Crystal  Functional  Remark  v_Ru migration energy, [1-210] direction [eV]  v_Ru migration energy, [10-1-1] direction [eV]  Migration energy of the Ru self-interstitial atom (SIA) in the [1-210] direction [eV]
Ru self-diffusion along the (10-12)[1-210] symmetric tilt grain boundary in hcp Ru  RPBE  the same calculation in r2SCAN missed its lab check  1.88  2.34  0.14